Computed values

| compound | space group | case | method | remark | result | measured |
|---|---|---|---|---|---|---|
| hexagonal manganese diboride | P6/mmm | neutral Mn vacancy, 24-atom cell | PBEsol | - | DOS within ~0.4 eV of E_F 0.322 states/eV per atom; near-E_F spin polarization 18.94 %; net spin magnetisation per cell 3.813 μB; largest atomic spin magnetic moment 2.244 μB | - |
| CuPt-ordered Ga2PAs (11-20) surface | - | 3.9 Å film | revPBE | - | E_vac − E_CBM 3.55 eV | - |
| rhombohedral IGZO | R3m | - | B3LYP | - | calculated max. energy gap near E_F 3.308 eV; calculated occupied-unoccupied gap 3.308 eV | InGaZnO4 (phase not stated): band gap 3.4 eV |
| cubic KNaNiF6 | F-43m | - | PBE | doubtful | hole eff. mass (directional harmonic avg.) 6.579 m_e | - |
| L12 Fe3Pt | Pm-3m | (111) surface, 8.5 Å film | PBEsol | - | E_surf 2.25 J m-2 | - |
| vacancy-ordered double perovskite cesium hexachlorostannate | - | neutral Cs vacancy, 36-atom cell | PBE | - | largest atomic spin magnetic moment 0.036 μB | - |
| monoclinic Hf2MnAs2 | Cm | - | PBE | - | DOS within ~0.4 eV of E_F 0.602 states/eV per atom; near-E_F spin polarization 1.10 %; largest atomic spin magnetic moment 2.478 μB | - |
| 1T-titanium diselenide | - | - | LDA | - | DOS within ~0.4 eV of E_F 0.346 states/eV per atom | - |
| rhombohedral InGaNSb | R3m | - | r²SCAN | - | DOS within ~0.4 eV of E_F 0.184 states/eV per atom | - |
| tetragonal Cu2As (100) surface | P4/nmm | 5.6 Å film | r²SCAN | - | WF 4.96 eV | - |
| trigonal Cd2HgSeTe2 (11-20) surface | P3m1 | 6.7 Å film | HSE06 | - | ionization energy 5.69 eV | - |
| monoclinic CoNiGeSi (100) surface | P2_1 | 4.5 Å film | PBEsol | - | mean distance to the closest neighbouring atom 2.254 angstrom; geometric slab thickness excluding atomic radii 3.603 angstrom; minimum distance between any two atoms 2.205 angstrom | - |
| LaY | R3m | neutral La vacancy (site 1 of 3), 24-atom cell, Y-rich | PBE | - | ΔE_f 1.72 eV | - |
| monoclinic Hf4Ti3IrSi8 | Pm | - | r²SCAN | - | calculated band-gap energy 0.00 eV | - |
| Ge3SSeTe | P3m1 | (11-20) surface, 5.9 Å film | r²SCAN | - | E_vac − E_CBM 4.27 eV | - |
| NbWSe4 | P-6m2 | Cr substituting for Nb, 1 in 4 | rVV10 | - | lattice constant a 3.407 angstrom; lattice constant c 13.06 angstrom; ⟨d_NN⟩ (dopant site, 6-fold coordination) 2.544 angstrom; relative variation of the volume per atom -1.145 % | - |